RbPbH2 (C2)
functional: r²SCAN
avg. NN distance at the Pb site (2 neighbors): 1.891 angstrom